Computed values

Within PBEsol, MnCu₂Al₃ in Cmmm is found to have a bulk elastic modulus of 131 GPa.